First-principles data

Compound  Symmetry  System  Method  Remark  Result
a-In–Ga–Zn–O with cation ratio In:Ga:Zn = 2:1:3  -  Ga atom (bonded to 4 O at 1.84 to 1.89 Å), defect-free, quenched sample 4  r²SCAN  such values missed their lab check; a learned potential made the glass  quadrupole coupling C_Q of ⁷¹Ga -16.7 MHz; field-gradient asymmetry η 0.44
amorphous InGaO_x (In/Ga = 1/1)  -  O atom (bonded to 1 In and 2 Ga; 3.00 Å from the defect) at an O vacancy with one H 4.3 Å away (charge -1; as H on metal; the missing O was bonded to 1 In and 2 Ga; the metals nearest to the vacant site are Ga at 1.6 Å, Ga at 1.7 Å, In at 1.8 Å, Ga at 2.7 Å and Ga at 4.2 Å)  HSE06 on r2SCAN geometries  such values missed their lab check; a learned potential made the glass; metals trap two of the electrons, and in HSE06 such forms are almost never as stable as charge +1  quadrupole coupling C_Q of ¹⁷O 4.88 MHz
overall reaction WCl5(g) + (5/2) H2O(g) = W(s) + (5/4) O2(g) + 5 HCl(g)  -  -  RPBE//rev-vdW-DF2  this method missed its lab check, putting depositions too far uphill  electronic reaction energy 6.44 eV; reaction free energy with each gas at 1 bar (200 °C) 4.34 eV; reaction free energy with each gas at 1 bar (300 °C) 4.00 eV; reaction free energy with each gas at 1 bar (400 °C) 3.66 eV
Ge  Fd-3m  interstitial Pd at the 90° Shockley partial, Burgers vector 1/6⟨112⟩, line along ⟨110⟩, glide plane (111), core structure: glide set, with the double-period reconstruction, one defect per 16.1 Å of line  r²SCAN  -  distance from Pd to its nearest atom (in the bulk, charge 0) 2.47 Å; Löwdin charge of Pd (in the bulk, charge 0) 0.37 e; relaxation volume (in the bulk, charge 0) 15.0 Å³
OH⁻-induced Si–H bond rupture in Si(SiH3)3-H (a molecular model of silicon) in aqueous media  -  4 further explicit waters, etchant at 1 mol/L, associative path  ωB97M-V/C-PCM//B3LYP-D4  this method missed its lab check  Gibbs energy of the reactant complex relative to the separated reactants (25 °C) 35.7 kJ/mol; Gibbs energy of the first transition state relative to the separated reactants (Si-O forms, 25 °C) 46.8 kJ/mol; Gibbs energy of the intermediate relative to the separated reactants (adduct, 25 °C) 34.4 kJ/mol; Gibbs energy of the second transition state relative to the separated reactants (Si-H breaks and H transfer, 25 °C) 78.0 kJ/mol; Gibbs energy of the product complex relative to the separated reactants (25 °C) -52.6 kJ/mol
reaction AlH3(N(CH3)3)* → AlH3* + N(CH3)3* on Al-terminated θ-CuAl2(001) precovered with 1.1 iPr-amd per nm²  -  1.83 nm² cell, iPr-amd: N,N'-diisopropylacetamidinate  rev-vdW-DF2  this method missed its lab check on clean surfaces' barriers  activation barrier from the adsorbed reactant 0.71 eV; energy of the transition state relative to the gas-phase reactant -0.72 eV
gallium(III) nitride  -  calcium replacing gallium adjacent to a gallium vacancy, net spin 0 μB at charge 0 and 1 μB at charge -1  DD-r2SCAN  a lower electronic state was found; such barriers missed their lab check, and real ones can be far lower  classical capture barrier from the configuration-coordinate curves (electron capture at charge 0) 0.19 eV; Marcus capture barrier (electron capture at charge 0) 0.17 eV; Marcus capture barrier (hole capture at charge -1) 0.18 eV
O vacancy near the interface of SiO2 on polar GaN surfaces  -  3.0 Å into the amorphous SiO2 from interface 1, the Ga face, (0001), of GaN against SiO2, total charge 0, reaction: among the atoms of Si-Si + a free H atom, a step that breaks Ga-O and forms Si-H  HSE  one path at one site in one model; a more direct path may be much lower; a doubtful saddle; no saddle lies above both ends; not checked against measurements  reverse barrier 0.65 eV
gas-phase ligand exchange Ta((CH3)3CN)(N(CH3)2)3 + BCl3 → Ta((CH3)3CN)(N(CH3)2)2Cl + BCl2N(CH3)2  -  -  PW6B95-D3(BJ)//ωB97X-D3(BJ)  not checked against measurements  reaction enthalpy at 298 K -160.6 kJ/mol
amorphous In-Ga-Zn oxide (In:Ga:Zn = 5:1:6)  -  O atom (of those within 4 Å) whose 1s level changes most at an O vacancy (charge +2)  r2SCAN ΔSCF  not checked against measurements; a learned potential made the glass; some sites aren't minima in HSE06; some sites include a lasting rearrangement of the glass  scatter (1σ) of the core-level O 1s binding-energy shift (over 28 sites) 0.46 eV
a 4-atom W cluster on bare IrO2(110)  -  unreacted with the surface  GGA-PBEsol  the same calculation in r2SCAN+rVV10 missed its lab check; may include a change of the surface itself; a larger cell may hold a lower, longer shape; rests on an intact structure that is metastable against reacting with the surface; the thin slab distorts  energy of the heaped or upright form less the flat-lying form -0.10 eV
gas-phase formation of MoCl3F2 and HCl from MoCl4F and HF by protonolysis  -  -  CCSD(T)//ωB97X-D3(BJ)  the same calculation in ωB97M-V missed its lab check on activation energies; its basis overbinds saddles with such heavy atoms, so the barrier is probably too low  activation enthalpy at 298 K (from separated reactants, doublet path) 16.8 kJ/mol
cyclo[C(CHCH3)CHCHCHCH] adsorbate on the Al-terminated (10-11) surface of Ni2Al3  -  -  rev-vdW-DF2  this method missed its lab check on binding energies  harmonic free energy of adsorption at 10 Pa (200 °C) -1.46 eV; harmonic free energy of adsorption at 10 Pa (300 °C) -1.17 eV; harmonic free energy of adsorption at 10 Pa (400 °C) -0.89 eV
ClF3 on chlorine-terminated monoclinic HfO2(-111) with terminal and bridging Cl densities of 2.3 and 6.9 per nm²  -  coverage 0.76 per nm², intact  ωB97M-V//r2SCAN+rVV10  not checked against measurements; partly dissociated, with a bond stretched by over 18%; at best metastable, as a reacted form is lower in r2SCAN+rVV10  adsorption energy (negative if bound) -0.42 eV
the reactant complex of the gas-phase abstraction Hf(CH3O)4 + Br → Hf(CH3O)3(HCHO) + HBr  -  doublet  PW6B95-D3(BJ)//ωB97X-D3(BJ)  not checked against measurements  enthalpy at 298 K relative to the separated reactants -39.2 kJ/mol
oxygen vacancy near the interface of silicon (001) with SiO2  -  0.0 Å into the Si from interface 1, total charge 0, reaction: Si-Si + NH3 → Si-NH2 + H-Si  r²SCAN  one path at one site in one model; the bonds that change differ from those named; may include a change elsewhere in the stack; more than one step, with one saddle converged; not checked against measurements  energy of the transition state relative to the neutral site alone and NH3 in the gas 1.69 eV